hybrid DFT (HSE06) predicts that substrate-free 1L-MoSi2N4 with one adsorbed N atom (remark: such sites, shapes and spins missed their lab check) has a net magnetic moment from spin at q = +1 of 2 Bohr magnetons, a net magnetic moment from spin at q = 0 of 1 Bohr magnetons and a net magnetic moment from spin at q = -1 of 2 Bohr magnetons.
hybrid DFT (HSE06) gives V_O near the a-SiO2/β-Ga2O3(010) interface (3.7 Å into β-Ga2O3 from interface 1, site bonded to 3 Ga) (remark: one site in one model) a net spin magnetic moment in charge state +2 of 0.00 Bohr magnetons and a R_min(Ga-Ga) across the vacancy (charge +2) of 4.00 Å.